Simulation summary

At the r²SCAN level, a neutral Ag vacancy (site 2 of 2) in AgH2SO5 (P-1, #2) (36-atom host supercell) shows a net spin magnetization integrated over the cell of 1 Bohr magnetons and a maximum site-projected spin moment of 0.459 Bohr magnetons. According to r²SCAN, the (110) surface plane of Ti4CuZn (P4/mmm, #123) (slab thickness = 6.2 Å) has a density of states N(E) averaged over approximately E_F ± 0.2 eV of 1.500 states/eV per atom. According to HSE, the (10-10) surface plane of YIrBi (P-62m, #189) (slab thickness = 6.6 Å) has a density of states N(E) averaged over approximately E_F ± 0.2 eV of 0.465 states/eV per atom. According to SevenNet-0+D3(BJ) (machine-learned potential), dibarium silicide (Pnma, #62) (remark: doubtful: it relaxed to a cell whose proportions differ from the given one's by over 8%) has a volume per atom of 38 Å^3/atom. At the MACE-MPA-0 (machine-learned potential) level, Ti2SiO6 (Cc, #9) shows a formation enthalpy of -3.1 eV/atom. At the HISS+SOC level, TaWMo (I4mm, #107) shows a density of states N(E) averaged over approximately E_F ± 0.2 eV of 0.358 states/eV per atom and an average band velocity magnitude at E_F of 7.379 10⁵ m/s. According to r²SCAN, a neutral Hf vacancy in HfTa3Si2 (Fmm2) (36-atom cell, from the pure elements) has an E_form of 3.6 eV. According to GGA-PBEsol, Zr substituting for La (site 2 of 4) in LaP2 (Cc) (1 in 8) has a lattice parameter a of 12.26 Å, a length of lattice vector b of 13.67 Å, a cell length c of 8.675 Å, a mean distance between the dopant and its 9 nearest neighbours of 2.821 Å and a relative change in mean atomic volume of -3.607 %. At the MS0 level, tetrapalladium sulfide (P-421c, #114) (remark: doubtful: it includes the strain energy of another functional's geometry) shows a formation enthalpy of -0.1 eV/atom. Experimentally, it has a formation enthalpy of -67 kJ/mol (298 K). According to HISS, the (010) surface plane of ordered In0.8Al0.2N (Cm, #8) (slab thickness = 5.1 Å) has a theoretical direct gap E_g,dir of 1.955 eV. At the r2SCAN+D3(BJ)-ATM level, a neutral Zr vacancy (site 1 of 2) in Zr3Ti2N5 (I4/mmm) (50-atom cell) shows a density of states N(E) averaged over approximately E_F ± 0.4 eV of 0.346 states/eV per atom. According to r²SCAN, Sb substituting for P (site 5 of 6) in TaNb3AsP3 (Cm) (1 in 12) has a substitutional energy of 2.6 eV. At the r²SCAN level, a neutral Ga vacancy (9-fold site) in CaNiGa6 (P4/mmm) (32-atom cell) shows a density of states N(E) averaged over approximately E_F ± 0.4 eV of 0.293 states/eV per atom. According to HSEsol, the (010) surface of Cu2ZnSiSSe3 (Cm) (7.7 Å film) has a theoretical direct gap E_g,dir of 2.283 eV. At the HSE level, a neutral Se-on-As antisite in a sheet of MnAsSe4 (36-atom host supercell, chemical potentials taken from the elemental phases) (remark: doubtful: it includes the strain energy of another functional's geometry) shows an E_form of 0.8 eV. According to r2SCAN+SOC, the (100) surface plane of TiBi2 (Fddd, #70) (slab thickness = 4.3 Å) (remark: doubtful: it includes the strain energy of another functional's geometry) has a specific surface energy of 0.7 J/m2.